Calculated properties

With SOGGA, we obtain for BaSr3Bi2S (I4mm) (remark: doubtful: the cell and its end members may not have kept one structure) a mixing enthalpy with respect to I4/mmm Sr₄Bi₂S and I4/mmm Ba₄Bi₂S of -37.48 meV atom⁻¹. With LDA, we obtain for Ba2Sr2Bi2S (I4/mmm) (remark: doubtful: the cell and its end members may not have kept one structure) a mixing enthalpy with respect to I4/mmm Sr₄Bi₂S and I4/mmm Ba₄Bi₂S of -80.18 meV atom⁻¹. Calculations on orthorhombic Ba₃SrBi₂S (Immm, No. 71) with LDA (remark: doubtful: the cell and its end members may not have kept one structure) yield a mixing enthalpy with respect to I4/mmm Sr₄Bi₂S and I4/mmm Ba₄Bi₂S of -30.64 meV atom⁻¹.